Computed values

[r2SCAN meta-GGA] trigonal Y3PtZn2 in P-3m1, (10-10)-oriented surface, 8.5 Å film: surface formation energy = 1.22 J/m^2
[HSE06 hybrid DFT] Sc2SeS in P63/mmc, (11-20) surface, 3.7 Å film (remark: doubtful: it includes the strain energy of another functional's geometry): surface formation energy = 0.78 J/m^2
[DFT-LDA] Sc2NiAs in Amm2, (010) surface, 3.7 Å film (remark: doubtful: it includes the strain energy of another functional's geometry): surface formation energy = 1.67 J/m^2
[GGA-PBEsol] hexagonal Ca3CuIn3Si2 in P-62m, (10-10)-oriented surface, 18.7 Å film: surface formation energy = 0.96 J/m^2
[BLYP] orthorhombic ordered CdSe0.5Te0.5 in Pmn2_1, (010)-oriented surface, 8.9 Å film: surface formation energy = 0.16 J/m^2
[DFT-LDA] tetragonal SrRuRhSi2 in I-4m2, (100)-oriented surface, 4.2 Å film (remark: doubtful: it includes the strain energy of another functional's geometry): surface formation energy = 2.02 J/m^2
[r2SCAN meta-GGA] Ta5Pd in Cmmm, (010) surface, 20.2 Å film: surface formation energy = 2.92 J/m^2
[DFT-LDA] monoclinic Ag6ZnGa5 in C2/m, (010)-oriented surface, 8.7 Å film (remark: doubtful: it includes the strain energy of another functional's geometry): surface formation energy = 0.93 J/m^2
[SevenNet-l3i5 (machine-learned potential)] orthorhombic Cu2GeSe3 in Cmc2_1, (010)-oriented surface, 10.1 Å film: surface formation energy = 0.22 J/m^2
[HISS] orthorhombic Ti2VSi3 in Amm2, (010)-oriented surface, 3.7 Å film (remark: doubtful: it includes the strain energy of another functional's geometry): surface formation energy = 2.51 J/m^2
[DFT-LDA] cubic V2MoCr in Fm-3m, (110)-oriented surface, 10.5 Å film (remark: doubtful: it includes the strain energy of another functional's geometry): surface formation energy = 3.16 J/m^2
[GGA-PBEsol] tetragonal HfNb2Si2 in P4/mbm, (100)-oriented surface, 10.2 Å film: surface formation energy = 2.87 J/m^2
[PET-OMat-S (machine-learned potential)] tetragonal Ag2Al in P4/nmm, (100)-oriented surface, 5.7 Å film: surface formation energy = 0.74 J/m^2
[DFT-LDA] YIrSn in Pnma, (001) surface, 15.9 Å film (remark: doubtful: it includes the strain energy of another functional's geometry): surface formation energy = 1.72 J/m^2
[PET-MAD-S 1.6+D3(BJ) (machine-learned potential)] rhombohedral MgPdF6 in R-3, (10-10)-oriented surface, 4.3 Å film: surface formation energy = 0.98 J/m^2
[PBEsol+D3(BJ)] monoclinic ordered In0.8Ga0.2As0.6Sb0.4 in Cm, (010)-oriented surface, 6.6 Å film (remark: doubtful: it includes the strain energy of another functional's geometry): surface formation energy = 0.78 J/m^2
[r2SCAN meta-GGA] hexagonal Sr2RuGa3 in P6_3/mmc, (10-10)-oriented surface, 14.9 Å film: surface formation energy = 0.71 J/m^2
[r2SCAN meta-GGA] tetragonal ZrV2B2 in I4/mmm, (100)-oriented surface, 5.1 Å film (remark: doubtful: it includes the strain energy of another functional's geometry): surface formation energy = 3.16 J/m^2
[HISS] orthorhombic SrS3 in Aea2, (100)-oriented surface, 10.1 Å film (remark: doubtful: it includes the strain energy of another functional's geometry): surface formation energy = 0.30 J/m^2
[optB88-vdW] Mg2SiO4 in Fddd, (010) surface, 9.3 Å film (remark: doubtful: it includes the strain energy of another functional's geometry): surface formation energy = 1.05 J/m^2
[optB86b-vdW] monoclinic ordered Mg0.5Cd0.5Se in Cm, (010)-oriented surface, 10.6 Å film (remark: doubtful: it includes the strain energy of another functional's geometry): surface formation energy = 0.53 J/m^2
[r2SCAN meta-GGA] monoclinic ordered Mg0.25Cd0.75S0.25Se0.75 in Cm, (010)-oriented surface, 8.5 Å film: surface formation energy = 0.38 J/m^2
[r2SCAN meta-GGA] triclinic VO2 in P-1, (100)-oriented surface, 4.6 Å film: surface formation energy = 1.13 J/m^2
[r2SCAN meta-GGA] orthorhombic Cs2PdAuO4 in Amm2, (010)-oriented surface, 10.4 Å film: surface formation energy = 0.18 J/m^2